Cu2RuBr6 (R-3) | DFT-LDA (remark: doubtful) | mean atomic volume: 21.6 A^3/atom
HfTiPdCu (P4mm) | PET-OMat-S (machine-learned potential) | mean atomic volume: 16.3 A^3/atom
AlIn3As4 (P-43m) | DFT (PBEsol) | mean atomic volume: 26.8 A^3/atom
BiSb5Se9 (Cm) | PET-OMat-S+D3(BJ) (machine-learned potential) | mean atomic volume: 26.8 A^3/atom